[SCAN] trigonal iron oxide (Fe6O) in P-31m, No. 162: electronic density of states near the Fermi level (within about 0.2 eV) = 0.707 states/eV per atom, spin polarisation of the electronic states near the Fermi level = -72.79 %, largest local magnetic moment (spin contribution) = 2.898 Bohr magnetons
[r2SCAN] rhombohedral Bi1 C3 Lu1 N6 in R3, No. 146, +2% biaxial strain in the (0001) plane, other dimensions held (remark: doubtful): direction-averaged hole mass mh (harmonic mean) = 1.680 m0
[r2SCAN] rhombohedral Be1 S3 Te1 Zn3 in R3m, No. 160: cell length a = 7.685 angstrom, c lattice constant = 9.497 angstrom, mass per unit volume = 4.399 g/cm³, average distance from each atom to its closest neighbor = 2.266 angstrom
[PET-OMat-S (machine-learned potential)] trigonal intermetallic Ir2Ga2Sn in P-3m1, No. 164: elastic constant C44 = 27.86 GPa, ν_VRH = 0.382, longitudinal acoustic velocity (polycrystalline average) = 4.026 km/s, vt (polycrystal) = 1.758 km/s, Debye temperature from elastic constants = 226.1 K
[LDA] MnAl6 in Cmcm, -2.4% uniaxial strain along [010]: electronic density of states near the Fermi level (within about 0.4 eV) = 0.315 states/eV per atom
[r2SCAN] Ti6CoAg in I4/mmm (remark: doubtful: it includes the strain energy of another functional's geometry): enthalpy of formation = 0.01 eV atom⁻¹
[HSE06] monoclinic ruthenium iron phosphide (RuFeP4) in P2/m, No. 10: cell length a = 4.989 angstrom, lattice constant b = 2.782 angstrom, c lattice constant = 5.754 angstrom, mass per unit volume = 5.839 g/cm³, average distance from each atom to its closest neighbor = 2.243 angstrom, ∠(a, c) of the conventional cell = 90.20 °
[r2SCAN] YAgAl in C2/m: electronic density of states near the Fermi level (within about 0.2 eV) = 0.503 states/eV per atom
[r2SCAN] La2Sn2O7 pyrochlore: volume per atom = 14.0 Å^3/atom
[PBEsol] monoclinic Cl2 Hg1 O2 Pb1 Sr1 in Cm, No. 8: enthalpy of formation = -1.60 eV atom⁻¹
[AM05] monoclinic Al5 In1 P5 Sb1 in Cm, No. 8 (remark: doubtful): direction-averaged hole mass mh (harmonic mean) = 0.286 m0
[r2SCAN+D3(BJ)] tetragonal intermetallic Sc5Ag4Li in P4/mmm, No. 123: volume per atom = 19.7 Å^3/atom
[HLE17] monoclinic intermetallic Ca2Au2Ga3Al in Cm, No. 8, at 8 GPa: electronic density of states near the Fermi level (within about 0.2 eV) = 0.307 states/eV per atom
[PBEsol] orthorhombic cobalt copper oxide (CoCuO4) in Cmmm, No. 65 (remark: doubtful): enthalpy of formation = -0.59 eV atom⁻¹
[r2SCAN] orthorhombic intermetallic Fe8Rh3Pd2Ni3 in Amm2, No. 38 (remark: doubtful: it relaxed to a cell whose proportions differ from the given one's by over 8%): enthalpy of formation = -0.10 eV atom⁻¹
[PET-OMat-S (machine-learned potential)] NbIrNiAl in P42/mmc (remark: without LO-TO splitting): highest-frequency Γ mode without LO–TO splitting = 353 cm^-1
[HSE06] rhombohedral yttrium palladium copper silicide (YPd4Cu2Si) in R-3m, No. 166, -0.75% biaxial strain in the (0001) plane: volume per atom = 15.2 Å^3/atom
[r2SCAN+D3(BJ)] Ca3Fe2O5Br2 in I4/mmm, -4.5% biaxial strain in the (001) plane: cell length a = 3.682 angstrom, c lattice constant = 26.29 angstrom, mass per unit volume = 4.396 g/cm³, average distance from each atom to its closest neighbor = 2.200 angstrom, minimum first-shell coordination distance d_min of O = 1.858 angstrom, maximum first-shell O–neighbour separation r_max = 1.939 angstrom
[HSE06] rhombohedral mercury zinc selenide (HgZnSe2) in R3m, No. 160: cell length a = 4.194 angstrom, c lattice constant = 20.67 angstrom, mass per unit volume = 6.707 g/cm³, average distance from each atom to its closest neighbor = 2.522 angstrom
[HISS] Na2NiS2 in Ibam (remark: not the ground state; doubtful: it relaxed to a cell whose proportions differ from the given one's by over 8%): calculated VBM–CBM gap = 2.01 eV
[PET-OMat-S (machine-learned potential)] tetragonal niobium telluride (Nb5Te4) in I4/m, No. 87, +1% uniaxial strain along [001]: E(ε) − E(0) = 0.287 meV per atom, σ_uniaxial (tensile > 0) = 0.411 GPa
[GFN1-xTB (tight binding)] monoclinic N8 Si5 Sn1 in Pm, No. 6: volume per atom = 11.6 Å^3/atom
[MS0] WRu2Al6 in Fmmm: volume per atom = 14.3 Å^3/atom
[r2SCAN50] C26H10N4 in P-1, at 8 GPa (remark: doubtful: the k-mesh, or the interpolation on it, may be too coarse): calculated VBM–CBM gap = 2.14 eV
[PET-OMat-S (machine-learned potential)] cubic intermetallic ZnCu4In in F-43m, No. 216: enthalpy of formation = 0.00 eV atom⁻¹
[HSE06] HfRh6Sn in P4/mmm: calculated VBM–CBM gap = 0.00 eV
[WC] monoclinic Ge1 Si3 Ti4 in P2/m, No. 10: volume per atom = 14.7 Å^3/atom
[MACE-MPA-0 (machine-learned potential)] Sr3Sc4O9 in R3 (remark: without LO-TO splitting): highest-frequency Γ mode without LO–TO splitting = 692 cm^-1
[r2SCAN] tetragonal Mg2 N4 Si1 Sn1 in I-42m, No. 121, +0.5% uniaxial strain along [001]: energy at which optical absorption first reaches 10 per micrometre = 3.865 eV, reflectance at 589 nm = 16.29 %, index of refraction at 589 nm = 2.354, k (589 nm) = 0.000, index of refraction at 193 nm = 2.291, k (193 nm) = 1.034
[PET-OMat-S (machine-learned potential)] trigonal titanium vanadium niobium sulfide (TiVNb2S8) in P-3m1, No. 164 (remark: doubtful: it includes the strain energy of another functional's geometry): enthalpy of formation = -1.01 eV atom⁻¹
[r2SCAN+rVV10] tetragonal intermetallic BaAuZn2Ga in I4mm, No. 107 (remark: doubtful: it includes the strain energy of another functional's geometry): enthalpy of formation = -0.46 eV atom⁻¹
[HSE06] orthorhombic copper mercury aluminum telluride (CuHg2AlTe4) in Pmn21, No. 31: calculated VBM–CBM gap = 0.97 eV